First-principles data

r²SCAN with semicore states predicts that a Zn atom (bonded to 4 O at 1.95 to 2.01 Å) in reduced-density amorphous InGaZnO$_4$ (ρ = 4.75 g cm⁻³) (sample 6, generated by quenching, no defect introduced) (remark: such values missed their lab check; a learned potential made the glass) has a zinc-67 quadrupolar coupling C_Q of 32.9 MHz.